Computed values

GeN4Si2 (010) [P2_1/m, monoclinic], 6.0 Å thick / GGA-PBE / electron affinity 4.69 eV
GaAlNP [P3m1], (11-20) surface, 6.9 Å film / GGA-PBEsol / mean distance to the nearest neighbour 1.980 Å / distance between the film's outermost nuclei 6.385 Å / shortest distance between two atoms 1.825 Å